First-principles data

1. CH3O on the (110) surface of molybdenum: rev-vdW-DF2 shortest bond from adsorbate O to surface Mo 2.13 Å, C-H bond length within the adsorbate 1.10 Å, C-O bond length within the adsorbate 1.45 Å
2. Hf0.5Zr0.5O2:Sn (18.8 cat%) in the monoclinic P21/c phase, unstressed, disorder represented by a single Hf13Zr13Sn6O64 quasirandom cell: HSE06 on r²SCAN+rVV10 geometries (remark: not checked against measurements) theoretical band gap (counting any defect levels) 4.97 eV
3. a-InGaZnO4 with a surface OH coverage of 6.9 per nm², reaction [C6H6N]* + MoO2Cl2 → Cl* + [C6H6N]MoO2Cl at a full inhibitor layer of aniline (bound by aniline + OH* → C6H6N* + H2O; 4.3 per nm²), less one molecule per cell,, in-plane cell area 1.16 nm²: r²SCAN+rVV10 (remark: not checked against measurements; an unconfirmed saddle; one patch of a glass that a learned potential made; the slab has a lower form) transition-state energy (relative to the separated reactants) -0.40 eV, activation barrier (from the adsorbed state) 0.71 eV
4. gas-phase reaction CoCp(CO) + HOSiH2OSiH2OH → CoH(OSiH2OSiH2OH)Cp(CO), second reactant: a molecular model of a pair of neighbouring silanols; surface modeled: silica: r²SCAN-D4//ωB97X-D3(BJ) (remark: not checked against measurements; a proton relay through the neighboring OH wasn't searched, and can be far lower) activation enthalpy at 298 K (from separated reactants, singlet path) 26.0 kJ/mol